B3N2P in I-4m2, no. 119 / GLLB-SC (remark: doubtful) / hole effective mass mh* harmonically averaged over directions 0.425 m_e
GaN3Sc2 in I4/mmm, no. 139, -3% uniaxial deformation along [001] / mBJ / hole effective mass mh* harmonically averaged over directions 0.439 m_e